Computed values

When KSmF4 (space group Pnma) is calculated with r²SCAN, the formation enthalpy is -4.03 eV atom⁻¹.
We ran r²SCAN on SrAl2O(BO3)2 (space group No. 167) and found that its formation enthalpy is -3.06 eV atom⁻¹.
We ran r²SCAN on BaCa2O3 (space group P-3m1) and found that its formation enthalpy is -2.98 eV atom⁻¹.
When orthorhombic terbium chromite is calculated with r²SCAN+U, the formation enthalpy is -3.24 eV atom⁻¹.
We ran r²SCAN+rVV10 on In4SbAs3 (space group P-43m) and found that its formation enthalpy is -0.30 eV atom⁻¹.
When Rb3AlO3 (space group No. 12) is calculated with r²SCAN, the formation enthalpy is -2.11 eV atom⁻¹.
When gamma-cobalt metavanadate (space group No. 2) is calculated with r²SCAN+U, the formation enthalpy is -2.12 eV atom⁻¹.
When PZO (space group No. 8) is calculated with r²SCAN, the formation enthalpy is -2.71 eV atom⁻¹.
When orthorhombic silver(I) thiocyanate is calculated with r²SCAN, the formation enthalpy is 0.22 eV atom⁻¹. In experiments on AgSCN (thiocyanate, C2/c), the formation enthalpy is 21 kcal/mol (298 K).
When NaLaMgWO6 (space group No. 12) is calculated with r²SCAN, the formation enthalpy is -2.91 eV atom⁻¹.
We ran r²SCAN+rVV10 on Na3SmBr6 (space group No. 148) and found that its formation enthalpy is -1.91 eV atom⁻¹.
We ran r²SCAN on GdVO4 (space group I41/a) and found that its formation enthalpy is -3.23 eV atom⁻¹.
We ran r²SCAN on SnGe4O9 (space group C2) and found that its formation enthalpy is -1.69 eV atom⁻¹.
We ran r²SCAN+rVV10 on ordered HgTe0.75Se0.25 (space group No. 31) and found that its formation enthalpy is -0.17 eV atom⁻¹.
We ran r²SCAN+U on CuNiCoF6 (space group C2/c) and found that its formation enthalpy is -2.12 eV atom⁻¹.
We ran r²SCAN on Ba3Sc2O5S (space group P4/mmm) and found that its formation enthalpy is -3.26 eV atom⁻¹.
We ran r²SCAN on MnTe2 (space group Pnnm) and found that its formation enthalpy is -0.38 eV atom⁻¹. Experimentally, MnTe2 (Pa-3) has a formation enthalpy of -30 kcal/mol (298 K).
When terbium disulfide (space group No. 14) is calculated with r²SCAN, the formation enthalpy is -2.02 eV atom⁻¹.
We ran r²SCAN on ordered Ga0.75Al0.25N (space group No. 215) and found that its formation enthalpy is -0.89 eV atom⁻¹.
When SrAl4O7 (space group Pmn21) is calculated with r²SCAN, the formation enthalpy is -3.25 eV atom⁻¹.
We ran r²SCAN on Sr2CuGe2O7 (space group No. 113) and found that its formation enthalpy is -2.18 eV atom⁻¹.
We ran r²SCAN on RbSrPO4 (space group Pnma) and found that its formation enthalpy is -2.87 eV atom⁻¹.
When tantala (space group No. 63) is calculated with r²SCAN, the formation enthalpy is -3.01 eV atom⁻¹. Experimentally, Ta2O5 (phase not stated) has a formation enthalpy of -488.8 kcal/mol (298 K, combustion calorimetry).
We ran r²SCAN on ordered Ba0.5Sr0.5ZrO3 (space group No. 65) and found that its formation enthalpy is -3.57 eV atom⁻¹.
We ran r²SCAN on CeCrOS2 (space group C2/m) and found that its formation enthalpy is -2.25 eV atom⁻¹.
We ran r²SCAN+U on MgV5O12 (space group P1) and found that its formation enthalpy is -2.46 eV atom⁻¹.
We ran r²SCAN on La3AgO6 (space group No. 10) and found that its formation enthalpy is -2.86 eV atom⁻¹.
We ran r²SCAN on LiScPtGe (space group No. 216) and found that its formation enthalpy is -0.96 eV atom⁻¹.
We ran r²SCAN+rVV10 on GeAsS (space group No. 52) and found that its formation enthalpy is -0.25 eV atom⁻¹.
When α-PbO2-type SnO2 (space group Pbcn) is calculated with r²SCAN, the formation enthalpy is -1.85 eV atom⁻¹. Measurements on SnO2 (rutile, P42/mnm) find a formation enthalpy of -138.8 kcal/mol.
We ran r²SCAN+rVV10 on PtB2S4O16 (space group No. 2) and found that its formation enthalpy is -1.47 eV atom⁻¹.
We ran r²SCAN on Ca3La3(BO3)5 (space group No. 186) and found that its formation enthalpy is -3.27 eV atom⁻¹.